Simulation summary

According to PBEsol, Pb₂CGe (R3m) ([0001] axis strained uniaxially by +1.5%) has a density of states within about 0.2 eV of the Fermi level of 0.272 states/eV per atom, a mean Fermi velocity of 5.812 10⁵ m/s, an energy relative to the unstrained cell of 1.543 meV/atom and a uniaxial stress, positive in tension of 1.148 GPa.
According to HSE06, Pd2Cu13 (P-1) (+3% biaxial strain in the (001) plane, other dimensions held) has a density of states within about 0.4 eV of the Fermi level of 0.253 states/eV per atom.
According to LDA, Na₂LiNiH₆ (Fm-3m) (under 9 GPa) has a density of states within about 0.2 eV of the Fermi level of 0.254 states/eV per atom.
At the HSE06+D3(BJ) level, NbW₃S₃Se₅ (P3m1) (+2% (0001) biaxial strain) shows a density of states within about 0.4 eV of the Fermi level of 0.201 states/eV per atom.
At the HSE06 level, CsMg₂Cd₂As₃ (Pmmm) shows a calculated band gap of 1.3 eV.
In experiments on unstrained TaV2 (C-15, Fd-3m), the band gap is 0 eV (a metal, no gap). At the HSE06 level, TaV2 (Fd-3m) (on the lattice of TaMo2) shows a calculated band gap of 0.0 eV.
According to r2SCAN, Ti₂V₂CN₃ (Cmmm) ([001] axis strained uniaxially by +2.4%) has a density of states within about 0.2 eV of the Fermi level of 0.480 states/eV per atom, an energy relative to the unstrained cell of 7.394 meV/atom and a uniaxial stress, positive in tension of 11.16 GPa.
According to EAM (force field), CuW₈ (I4/mmm) has a shear modulus (Hill average) of 140.4 GPa, a Young's modulus (Hill average) of 358.2 GPa, an elastic constant C11 of 430.4 GPa, an elastic constant C12 of 180.4 GPa, an elastic constant C13 of 177.9 GPa and an elastic constant C33 of 461.5 GPa.
According to SevenNet-l3i5 (machine-learned potential), PtNi₂In₄ (R-3m) has a lowest optical phonon at the zone centre (negative if imaginary) of 61.83 cm⁻¹.
At the WC level, Ti4InSnC2 (P-6m2) shows a density of states within about 0.2 eV of the Fermi level of 0.382 states/eV per atom.
At the PBEsol level, PbSiGe₂ (Amm2) shows a formation energy of 0.2 eV/atom.
According to r2SCAN, Mn₃Pt₅ (P2/m) has a density of states within about 0.4 eV of the Fermi level of 0.519 states/eV per atom and a largest spin moment on one atom of 4.144 μB.
According to HISS, Y₅O₇ (C2/m) has a volume of 13 Å³/atom.
At the LDA level, MnPtNiGa (F-43m) (under 8 GPa) shows a magnetic moment of 1.0 μB/atom.
At the r2SCAN level, WSiC₂ (R3m) ([1-100] axis strained uniaxially by +1.6%) shows a density of states within about 0.2 eV of the Fermi level of 0.388 states/eV per atom, a mean Fermi velocity of 3.478 10⁵ m/s, an energy relative to the unstrained cell of 3.280 meV/atom and a uniaxial stress, positive in tension of 5.755 GPa.
According to r2SCAN, Y₄Ir₃Au (P4/mmm) ([100] axis strained uniaxially by +1%) has a volume of 21 Å³/atom.